First-principles data

crystal, system, functional, remark, result
amorphous Ge0.5Ta0.5O1.93N0.21–GaN interface, -, r2SCAN with hybrid band edges, a learned potential made the glass; this method failed a lab check: barrier for electrons, electron barrier 1.265 eV
RhTe2 contact to 4H-SiC(000-1), -, r2SCAN with HSE06 band edges, this method failed its lab check, electron barrier 1.57 eV; hole barrier 1.56 eV
VPt2 contact to c-BN(001), -, r2SCAN, -, interface energy 3.75 J/m²
cubic ScNiSb(110)/hexagonal ScAl3C3(0001) stack, -, r2SCAN+rVV10 with HSE06 band edges, -, valence offset (film less substrate) 0.45 eV; conduction offset (film less substrate) 0.08 eV
tetragonal AgInSe2(110) with a tetragonal Sn(110) overlayer, -, r2SCAN+rVV10 with HSE06 band edges, this method failed a lab check: a barrier's change between two metals on one substrate, electron barrier -0.14 eV; hole barrier 1.03 eV
F-43m AlAs(110) on P21/m ZrS3(001), -, r2SCAN+rVV10 with HSE06 band edges, -, valence offset (film less substrate) 0.18 eV; conduction offset (film less substrate) 0.19 eV
P-4m2 HgCdTe2(001) [zincblende (100)] on P-3m1 MgBr2(0001), -, r2SCAN+rVV10 with HSE06 band edges, -, valence offset (film less substrate) 3.00 eV; conduction offset (film less substrate) -2.03 eV
WS2 on MoSeS, -, r2SCAN+rVV10 with HSE06 band edges, -, electron barrier from the lower sheet into the upper 0.551 eV
PdTe2 contact to ZnO(000-1), -, r2SCAN, -, interface energy 1.05 J/m²
monoclinic GeS2(001)/tetragonal BaS3(101) stack, -, r2SCAN+rVV10 with HSE06 band edges, -, valence offset (film less substrate) -2.04 eV; conduction offset (film less substrate) -1.04 eV
"zinc-blende BeTe(110)/tetragonal Ga2AsP(100) [zincblende (110)] stack, lattice match 3", -, r2SCAN+rVV10, this method missed its lab check, valence offset (film less substrate) -0.04 eV; conduction offset (film less substrate) 0.60 eV
substitutional Sn on the Si site at the WSi2(110)/Si(111) interface, 1.95·10¹⁴ at./cm², r2SCAN, an idealized interface; this method failed its lab check, shift of the electron barrier (doped less clean) -0.15 eV
rhombohedral Ba2NF(0001) grown on zircon-type ZrSiO4(100), -, r2SCAN+rVV10, -, work of separation 1.14 J/m²; shortest distance across 2.03 Å; interface dipole -0.95 eV
ZrSe2 monolayer on a Sb(0001) electrode, -, r2SCAN+rVV10 with HSE06 band edges, "this method failed a lab check: a barrier's change between two contacts, against spectra", electron barrier 0.212 eV; hole barrier 0.83 eV
P63/mmc PtSb(10-10) on Pnma GeS(100), -, r2SCAN+rVV10, -, shortest distance across 3.08 Å; interface dipole 0.18 eV
YH2 contact to SiGe(100), -, r2SCAN with HSE06 band edges, this method failed its lab check, electron barrier 0.25 eV; hole barrier 0.78 eV
LaSi2 contact to AlN(000-1), -, r2SCAN, -, interface energy 1.60 J/m²
trigonal SiO2(01-11) with a cubic LaSn3(110) overlayer, -, r2SCAN+rVV10 with HSE06 band edges, this method failed a lab check: a barrier's change between two metals on one substrate, electron barrier 2.70 eV; hole barrier 5.17 eV
tetragonal NbPd3(101) grown on orthorhombic GeAsSe(001), -, r2SCAN+rVV10, this method failed a lab check: work of separation, work of separation 2.46 J/m²
tetragonal Zr9S2(001) grown on monoclinic ScTaO4(010), -, r2SCAN+rVV10, this method failed a lab check: work of separation, work of separation 2.15 J/m²
cubic HfO2(110) grown on triclinic HfZrO4(001) [baddeleyite (001)], -, r2SCAN+rVV10, -, work of separation 2.01 J/m²; shortest distance across 1.93 Å; interface dipole -1.27 eV
Ag contact to AlN(0001), -, r2SCAN, -, interface energy 2.26 J/m²
chalcopyrite ZnSnSb2(110)/tetragonal CdZnTe2(100) [zincblende (110)] stack, -, r2SCAN+rVV10, not checked against measurements, valence offset (film less substrate) 0.70 eV; conduction offset (film less substrate) -0.36 eV
η′-Cu6Sn5(100) grown on rhombohedral Ni3S2(01-12), -, r2SCAN+rVV10, -, work of separation 1.79 J/m²; shortest distance across 2.31 Å; contact potential -0.57 eV
orthorhombic LiC(101)/cubic GaAs(110) stack, -, r2SCAN+rVV10 with HSE06 band edges, -, valence offset (film less substrate) -2.38 eV; conduction offset (film less substrate) 0.96 eV
hexagonal Hf3Al3C5(0001) grown on rhombohedral B13C2(0001), -, r2SCAN+rVV10, -, work of separation 3.70 J/m²; shortest distance across 1.46 Å; contact potential -1.58 eV
cubic ZrN(100) grown on tetragonal Hf3Si2(100), -, r2SCAN+rVV10, -, work of separation 2.69 J/m²; shortest distance across 2.23 Å; contact potential -1.31 eV
hexagonal Mg(10-10) grown on trigonal SrMg2As2(10-11), -, r2SCAN+rVV10, -, shortest distance across 2.72 Å; interface dipole 1.00 eV
junction between SrSn0.5Ti0.5O3 and Sr0.5Pb0.5TiO3 on a (001) KTaO3 substrate, -, a dielectric-dependent hybrid + spin-orbit coupling, this method failed a lab check: barrier for electrons, electron barrier from the first layer into the second -1.313 eV
monoclinic Lu2WO6(001) grown on monoclinic ZrS3(001), -, r2SCAN+rVV10, -, work of separation 0.38 J/m²; shortest distance across 2.81 Å; interface dipole 0.41 eV
cubic ScPdSb(110) with a trigonal Ag2F(01-11) overlayer, -, r2SCAN+rVV10 with HSE06 band edges, this method failed a lab check: a barrier's change between two metals on one substrate, electron barrier 0.46 eV; hole barrier -0.06 eV
tetragonal SrAu2O4(101) with a tetragonal TaMoN(001) overlayer, -, r2SCAN+rVV10 with HSE06 band edges, this method failed a lab check: a barrier's change between two metals on one substrate, electron barrier 0.96 eV; hole barrier 2.17 eV